{"compound": "TlBS2", "space_group": "R-3m, #166", "system": "600 K", "method": "r²SCAN", "median group velocity v_g of the heat carriers in the most thermally resistive direction [km/s]": 1.3, "median lifetime of phonons carrying heat along the worst-conducting direction [ps]": 4.5}